Simulation summary

With r²SCAN+rVV10, we obtain for P(NMe2)3 adsorbed on bare Cu(111) (coverage 1.14 per nm², intact) (remark: this method missed its lab check) an E_ads (negative for stable adsorption) of -1.73 eV.
With PBE0-D3(BJ), we obtain for the gas-phase reaction PbH2 → PbH + H (remark: spin-orbit coupling is treated only roughly) a bond dissociation enthalpy (BDE) at 298 K of 202.7 kJ mol⁻¹ and an entropy of reaction at 298 K and 1 bar of 98 J/(mol K).